ZrTiGe2O8 (I-4) | DFT (LDA) | alloy formation enthalpy from the I41/a parent compounds ZrGeO4 and TiGeO4: 16.50 meV per atom